Calculated properties

compound	case	functional	remark	result
amorphous InGaZnO4 with a low mass density of 5.53 g cm⁻³	O atom (neighbours Ga at 1.81 Å (which has 4 O), Zn at 1.95 Å (4 O), In at 2.12 Å (4 O); 4.93 Å from the defect) at an O vacancy holding one H (charge 0; as H on metal; the missing O was bonded to 1 In, 1 Ga and 1 Zn; nearest metals Zn at 1.8 Å, In at 2.4 Å, Ga at 2.8 Å, In at 3.2 Å and Zn at 3.4 Å)	r²SCAN	a learned potential made the glass; it may ionize in a larger cell; this form is never the stable one in HSE06	local s spin magnetization inside the PAW sphere 0.010 electrons; spin-up minus spin-down p occupancy of the atom's PAW sphere 0.071 electrons
a-SiO2 with 4.1 OH/nm²	reaction O-H* + (O)2Al(OiPr)* → (O)3Al* + iPrOH (later ligand exchange; following O-H* + AlMe2(OiPr) → O-AlMe(OiPr)* + CH4 and then O-H* + O-AlMe(OiPr)* → (O)2Al(OiPr)* + CH4; the grafted Al is bonded to two O, one OH and one Si of the surface), A = 1.45 nm² per surface cell	rev-vdW-DF2//r²SCAN+rVV10	r2SCAN+rVV10 missed its lab check on barriers; one patch of a glass that a learned potential made	activation barrier 0.39 eV; Ea,rev (from adsorbed products) 0.22 eV; overall kinetic barrier for reaction and desorption (largest cumulative climb between any state and a later one) 2.29 eV